formula, space group, theory, remark, formation energy per atom [eV per atom]
TiMnAu6, P4/mmm, LAK, doubtful: it includes the strain energy of another functional's geometry, -0.08
TiCoNi2Ge2, P4mm, HSE06, doubtful, -0.39
LaNbO4, I41/a, r2SCAN, -, -3.49
Ta2SnO6, C2/m, r2SCAN+rVV10, doubtful: it includes the strain energy of another functional's geometry, -2.69